With r²SCAN, we obtain for F on O's site in amorphous InGaZnO4 (cooled at 270 K/ps) (at an O site originally bonded to Ga at 1.90 Å, Zn at 1.98 Å, Zn at 2.05 Å, In at 2.19 Å) (remark: a learned potential made the glass; not checked against measurements; one site in one model; in a larger cell the conduction band may take its electrons; includes a lasting rearrangement of the glass) a transition level below conduction band (+1/-1) of -0.86 eV.